Computed values

Sc3MnNi2 (P4/mmm), (110) surface, 4.4 Å film; r2SCAN; mean distance to the closest neighbouring atom 2.518 Å; distance between the top and bottom atomic planes of the slab 2.369 Å; minimum nearest-neighbour distance 2.482 Å